Calculated properties

| Crystal | Space group | Theory | Result |
|---|---|---|---|
| Zr2WB6 | P6/mmm, hexagonal | r²SCAN | unscreened plasma energy of free electrons 6.43 eV; least unscreened plasma energy over polarisations 6.33 eV; lowest plasmon 21.99 eV; plasmonic quality −ε1/ε2 at 633 nm 0.34; sunlight absorbed by an opaque piece 36 %; daylight through a 10 nm film 34 % |
| Ca2Rh3ZnGe4 | P-4m2 | r²SCAN | absorption of a small sphere in water (400 to 700 nm) 30 μm²/μm³; absorption of a small sphere in water (700 to 1350 nm) 4.2 μm²/μm³ |